Computed values

1. rhombohedral MgSiP₂ (R3̄m, no. 166): revTPSS density of states at the Fermi level 0.371 states/eV per atom, mean Fermi velocity 8.521 10⁵ m/s
2. cubic Ti₃Hg (Pm3̄m, no. 221): revPBE density of states at the Fermi level 1.256 states/eV per atom
3. gamma-TiCu (P4/nmm, no. 129): WC density of states at the Fermi level 0.620 states/eV per atom, mean Fermi velocity 3.912 10⁵ m/s
4. trigonal Bi₂SbS₃ (P3̄m1, no. 164): rSCAN (remark: doubtful) density of states at the Fermi level 0.500 states/eV per atom